Task: estimate the MACE-MPA-0 (machine-learned potential) result for orthorhombic Ti2Pt2GeSi (space group Pmn21, no. 31) (+1% uniaxial strain parallel to [010]).
Answer: energy relative to the unstrained structure 0.719 meV per atom and σ_uniaxial (tensile > 0) 1.466 GPa

Q: What does PET-OMAD-S (machine-learned potential) give for tetragonal W2TeO9 (space group P4/mmm, no. 123) (+1% (001) biaxial strain)?
A: The energy relative to the unstrained structure is 4.776 meV per atom and the mean in-plane normal stress in the tension-positive convention is 5.272 GPa.

Task: estimate the PET-OMAD-S+D3(BJ) (machine-learned potential) result for trigonal InGa3Se3S (space group P3m1, no. 156) (+1% (0001) biaxial strain).
Answer: energy relative to the unstrained structure 1.572 meV per atom and mean in-plane normal stress in the tension-positive convention 1.083 GPa

Task: estimate the PET-MAD-S 1.6 (machine-learned potential) result for monoclinic Pt2AuAg (space group P2/m, no. 10) (under +1.8% shear between [010] and [001]).
Answer: energy relative to the unstrained structure 0.491 meV per atom and stress in shear 0.546 GPa

Task: estimate the PET-OMat-S (machine-learned potential) result for monoclinic TiW3 (space group C2/m, no. 12) (+1% uniaxial strain parallel to [010]).
Answer: energy relative to the unstrained structure 1.040 meV per atom and σ_uniaxial (tensile > 0) 2.085 GPa

Q: What does PET-OMat-S (machine-learned potential) give for cubic TaCo2 (space group Fd-3m, no. 227) (+0.5% (111) biaxial strain)?
A: The energy relative to the unstrained structure is 0.860 meV per atom and the mean in-plane normal stress in the tension-positive convention is 2.115 GPa.

Q: What does PET-OMat-S (machine-learned potential) give for tetragonal FeCoPtNi5 (space group P4/mmm, no. 123) (-2.4% uniaxial strain parallel to [110])?
A: The energy relative to the unstrained structure is 5.871 meV per atom and the σ_uniaxial (tensile > 0) is -7.067 GPa.

Task: estimate the PET-OMat-S (machine-learned potential) result for kesterite-type copper zinc tin sulfide (+2% (001) biaxial strain).
Answer: energy relative to the unstrained structure 3.728 meV per atom and mean in-plane normal stress in the tension-positive convention 1.439 GPa

Q: What does SevenNet-0 (machine-learned potential) give for rhombohedral TiCrCo2Sb2 (space group R3m, no. 160) (+1% uniaxial strain parallel to [11-20])?
A: The energy relative to the unstrained structure is 0.470 meV per atom and the σ_uniaxial (tensile > 0) is 0.897 GPa.

Q: What does PBE give for tetragonal Fe2Ni (space group I4/mmm, no. 139) (+1.6% (001) biaxial strain) (remark: doubtful)?
A: The energy relative to the unstrained structure is 4.285 meV per atom.

Q: What does GFN1-xTB (tight binding) give for orthorhombic Ge5Si (space group Imm2, no. 44) (+0.5% (001) biaxial strain)?
A: The energy relative to the unstrained structure is 0.385 meV per atom and the mean in-plane normal stress in the tension-positive convention is 0.523 GPa.

Task: estimate the PET-OMat-S (machine-learned potential) result for orthorhombic PtNiGeSi (space group Pmc21, no. 26) (under biaxial strain of +1% in the (001) plane, other dimensions fixed).
Answer: energy relative to the unstrained structure 2.718 meV per atom and mean in-plane normal stress in the tension-positive convention 2.907 GPa

Q: What does PBE give for orthorhombic W2MoSi6 (space group C222, no. 21) (+0.5% (001) biaxial strain)?
A: The energy relative to the unstrained structure is 0.901 meV per atom and the mean in-plane normal stress in the tension-positive convention is 2.020 GPa.

Q: What does SevenNet-0 (machine-learned potential) give for TiIrSi (space group Pnma) (+3.6% uniaxial strain along [010], other dimensions held)?
A: The energy relative to the unstrained structure is 12.32 meV per atom and the σ_uniaxial (tensile > 0) is 7.254 GPa.

Task: estimate the rSCAN result for tetragonal BST50 (space group P4mm, no. 99) (+1.5% (001) biaxial strain).
Answer: energy relative to the unstrained structure 5.272 meV per atom and mean in-plane normal stress in the tension-positive convention 4.894 GPa

Task: estimate the MACE-MPA-0 (machine-learned potential) result for MnP-type platinum silicide (-1.2% (001) biaxial strain).
Answer: energy relative to the unstrained structure 3.506 meV per atom and mean in-plane normal stress in the tension-positive convention -3.158 GPa

Task: estimate the PBE result for Heusler TiFe2Sn (space group Fm-3m, no. 225) (-0.5% (001) biaxial strain).
Answer: energy relative to the unstrained structure 0.844 meV per atom and mean in-plane normal stress in the tension-positive convention -1.859 GPa

Task: estimate the PET-OMat-S (machine-learned potential) result for rhombohedral Li2MgMn3O8 (space group R-3m, no. 166) (+2.4% uniaxial strain parallel to [0001]).
Answer: energy relative to the unstrained structure 2.730 meV per atom and σ_uniaxial (tensile > 0) 3.483 GPa

Task: estimate the PBEsol result for orthorhombic GeSc2Se2Te2 (space group Imm2, no. 44) (+1% uniaxial strain parallel to [010]).
Answer: energy relative to the unstrained structure 0.992 meV per atom and σ_uniaxial (tensile > 0) 1.417 GPa

Q: What does MACE-MPA-0 (machine-learned potential) give for orthorhombic CrTaS4 (space group Cmmm, no. 65) (+1.5% uniaxial strain parallel to [010])?
A: The energy relative to the unstrained structure is 1.733 meV per atom and the σ_uniaxial (tensile > 0) is 1.873 GPa.

Task: estimate the PET-OMAD-S (machine-learned potential) result for MgZn4O5 (space group C2/m) (+2.25% uniaxial strain along [001]).
Answer: energy relative to the unstrained structure 3.673 meV per atom and σ_uniaxial (tensile > 0) 5.458 GPa

Q: What does SevenNet-0 (machine-learned potential) give for Mg2Zn3O5 (space group Imm2) (-1.5% biaxial strain in the (010) plane)?
A: The energy relative to the unstrained structure is 3.648 meV per atom and the mean in-plane normal stress in the tension-positive convention is -3.153 GPa.

Task: estimate the MACE-MPA-0 (machine-learned potential) result for Ru3Ni (space group Pmmm) (+2% biaxial strain in the (001) plane, other dimensions held).
Answer: energy relative to the unstrained structure 20.48 meV per atom and mean in-plane normal stress in the tension-positive convention 11.78 GPa

Q: What does PET-OMat-S+D3(BJ) (machine-learned potential) give for a two-dimensional crystal of titanium tribromide (biaxially strained in plane by -1.5%)?
A: The energy relative to the unstrained structure is 2.361 meV per atom and the average in-plane stress σ2D (+ tensile, − compressive) is -0.626 N/m.

Q: What does PET-OMat-S (machine-learned potential) give for monoclinic TiTaWSi6 (space group P2, no. 3) (+3% uniaxial strain parallel to [001])?
A: The energy relative to the unstrained structure is 12.01 meV per atom and the σ_uniaxial (tensile > 0) is 8.765 GPa.

Task: estimate the PBEsol result for cubic Au2Pb (space group Fd-3m, no. 227) (+1.2% (110) biaxial strain).
Answer: energy relative to the unstrained structure 2.428 meV per atom and mean in-plane normal stress in the tension-positive convention 1.561 GPa

Task: estimate the PET-OMat-S (machine-learned potential) result for orthorhombic WMoO6 (space group Pmma, no. 51) (under +3.6% shear between [100] and [001]).
Answer: energy relative to the unstrained structure 3.257 meV per atom and stress in shear 2.029 GPa

Task: estimate the PET-OMat-S (machine-learned potential) result for monoclinic HfTiSi2 (space group P21/m, no. 11) (+2.4% (001) biaxial strain).
Answer: energy relative to the unstrained structure 14.92 meV per atom and mean in-plane normal stress in the tension-positive convention 5.953 GPa

Task: estimate the r2SCAN result for tetragonal lead iron tantalate (space group P4/mmm, no. 123) (+0.8% (001) biaxial strain) (remark: not the ground state; doubtful).
Answer: energy relative to the unstrained structure 1.700 meV per atom and mean in-plane normal stress in the tension-positive convention 2.732 GPa

Q: What does Stillinger-Weber (force field) give for tetragonal Cd2SSe (space group P-4m2, no. 115) (-2.4% (001) biaxial strain)?
A: The energy relative to the unstrained structure is 10.43 meV per atom and the mean in-plane normal stress in the tension-positive convention is -2.726 GPa.

Task: estimate the PBEsol result for Pb2ZrTiO6 (space group Amm2) (+4.5% biaxial strain in the (001) plane, other dimensions held).
Answer: energy relative to the unstrained structure 50.39 meV per atom and mean in-plane normal stress in the tension-positive convention 12.23 GPa

Task: estimate the RPBE result for rock-salt scandium mononitride (space group Fm-3m, no. 225) (+2% uniaxial strain parallel to [001]).
Answer: energy relative to the unstrained structure 4.021 meV per atom and σ_uniaxial (tensile > 0) 5.481 GPa